Co2MnGe [No. 225], at 600 K
functional: r2SCAN
force from third-order IFCs as % of that from second-order IFCs at classical thermal displacements: 20
percentage contribution of four-phonon processes to the scattering of heat-carrying phonons: 22
percent of lattice heat conduction due to interband phonon tunneling: 2

KAlAs2O7 [P-1], at 300 K
functional: r2SCAN
force from third-order IFCs as % of that from second-order IFCs at classical thermal displacements: 14
percentage contribution of four-phonon processes to the scattering of heat-carrying phonons: 16
percent of lattice heat conduction due to interband phonon tunneling: 23

β-Mn3Al9Si, at 300 K
functional: r2SCAN
force from third-order IFCs as % of that from second-order IFCs at classical thermal displacements: 15
percentage contribution of four-phonon processes to the scattering of heat-carrying phonons: 6
percent of lattice heat conduction due to interband phonon tunneling: 6

Li2TeO3 [C2/c], at 300 K
functional: r2SCAN+rVV10
force from third-order IFCs as % of that from second-order IFCs at classical thermal displacements: 19
percentage contribution of four-phonon processes to the scattering of heat-carrying phonons: 9
percent of lattice heat conduction due to interband phonon tunneling: 5

BaSrSn [No. 62], at 300 K
functional: r2SCAN
force from third-order IFCs as % of that from second-order IFCs at classical thermal displacements: 20
percentage contribution of four-phonon processes to the scattering of heat-carrying phonons: 11
percent of lattice heat conduction due to interband phonon tunneling: 9

RbLuO2 [R-3m], at 300 K
functional: r2SCAN
force from third-order IFCs as % of that from second-order IFCs at classical thermal displacements: 18
percentage contribution of four-phonon processes to the scattering of heat-carrying phonons: 13
percent of lattice heat conduction due to interband phonon tunneling: 2

ThNBr [No. 129], at 600 K
functional: r2SCAN+rVV10
force from third-order IFCs as % of that from second-order IFCs at classical thermal displacements: 16
percentage contribution of four-phonon processes to the scattering of heat-carrying phonons: 15
percent of lattice heat conduction due to interband phonon tunneling: 3

B2SO6 [No. 72], at 300 K
functional: r2SCAN
force from third-order IFCs as % of that from second-order IFCs at classical thermal displacements: 12
percentage contribution of four-phonon processes to the scattering of heat-carrying phonons: 14
percent of lattice heat conduction due to interband phonon tunneling: 8

Ba2Fe2Ti4O13 [C2/m], at 300 K
functional: r2SCAN+U
force from third-order IFCs as % of that from second-order IFCs at classical thermal displacements: 14
percentage contribution of four-phonon processes to the scattering of heat-carrying phonons: 6
percent of lattice heat conduction due to interband phonon tunneling: 17

CuMgZn2Se4 [I-42m], at 300 K
functional: r2SCAN
force from third-order IFCs as % of that from second-order IFCs at classical thermal displacements: 25
percentage contribution of four-phonon processes to the scattering of heat-carrying phonons: 18
percent of lattice heat conduction due to interband phonon tunneling: 1

Ba2CuO2Cl [No. 166], at 300 K
functional: r2SCAN
force from third-order IFCs as % of that from second-order IFCs at classical thermal displacements: 22
percentage contribution of four-phonon processes to the scattering of heat-carrying phonons: 11
percent of lattice heat conduction due to interband phonon tunneling: 3

Ba2MgIrO6 [No. 225], at 300 K
functional: r2SCAN
force from third-order IFCs as % of that from second-order IFCs at classical thermal displacements: 17
percentage contribution of four-phonon processes to the scattering of heat-carrying phonons: 8
percent of lattice heat conduction due to interband phonon tunneling: 3

MgIn2(BO3)2 [No. 2], at 600 K
functional: r2SCAN
force from third-order IFCs as % of that from second-order IFCs at classical thermal displacements: 20
percentage contribution of four-phonon processes to the scattering of heat-carrying phonons: 16
percent of lattice heat conduction due to interband phonon tunneling: 20

Gd2Zr2O7 [No. 12], at 300 K
functional: r2SCAN
force from third-order IFCs as % of that from second-order IFCs at classical thermal displacements: 15
percentage contribution of four-phonon processes to the scattering of heat-carrying phonons: 13
percent of lattice heat conduction due to interband phonon tunneling: 7

olivine MgCoSiO4, at 600 K
functional: r2SCAN+U
force from third-order IFCs as % of that from second-order IFCs at classical thermal displacements: 19
percentage contribution of four-phonon processes to the scattering of heat-carrying phonons: 10
percent of lattice heat conduction due to interband phonon tunneling: 17

pyroxene-type BiGaO3, at 300 K
functional: r2SCAN
force from third-order IFCs as % of that from second-order IFCs at classical thermal displacements: 16
percentage contribution of four-phonon processes to the scattering of heat-carrying phonons: 12
percent of lattice heat conduction due to interband phonon tunneling: 15

Sr5Si2N6 [No. 15], at 300 K
functional: r2SCAN
force from third-order IFCs as % of that from second-order IFCs at classical thermal displacements: 14
percentage contribution of four-phonon processes to the scattering of heat-carrying phonons: 16
percent of lattice heat conduction due to interband phonon tunneling: 20

Ir5Sn7 [No. 107], at 600 K
functional: r2SCAN
force from third-order IFCs as % of that from second-order IFCs at classical thermal displacements: 24
percentage contribution of four-phonon processes to the scattering of heat-carrying phonons: 10
percent of lattice heat conduction due to interband phonon tunneling: 20

SrGaAs [No. 62], at 600 K
functional: r2SCAN+rVV10
force from third-order IFCs as % of that from second-order IFCs at classical thermal displacements: 30
percentage contribution of four-phonon processes to the scattering of heat-carrying phonons: 10
percent of lattice heat conduction due to interband phonon tunneling: 12

AlNbO4 [No. 60], at 300 K
functional: r2SCAN
force from third-order IFCs as % of that from second-order IFCs at classical thermal displacements: 13
percentage contribution of four-phonon processes to the scattering of heat-carrying phonons: 10
percent of lattice heat conduction due to interband phonon tunneling: 14

In2RhS4 [Imma], at 300 K
functional: r2SCAN
force from third-order IFCs as % of that from second-order IFCs at classical thermal displacements: 19
percentage contribution of four-phonon processes to the scattering of heat-carrying phonons: 5
percent of lattice heat conduction due to interband phonon tunneling: 5

FeIn2Se4 [I-42m], at 300 K
functional: r2SCAN+rVV10
force from third-order IFCs as % of that from second-order IFCs at classical thermal displacements: 21
percentage contribution of four-phonon processes to the scattering of heat-carrying phonons: 14
percent of lattice heat conduction due to interband phonon tunneling: 1

Cu2HgSiTe2S2 [No. 5], at 300 K
functional: r2SCAN
force from third-order IFCs as % of that from second-order IFCs at classical thermal displacements: 23
percentage contribution of four-phonon processes to the scattering of heat-carrying phonons: 27
percent of lattice heat conduction due to interband phonon tunneling: 6

Cu3NbTe2Se2 [No. 35], at 600 K
functional: r2SCAN+rVV10
force from third-order IFCs as % of that from second-order IFCs at classical thermal displacements: 27
percentage contribution of four-phonon processes to the scattering of heat-carrying phonons: 15
percent of lattice heat conduction due to interband phonon tunneling: 3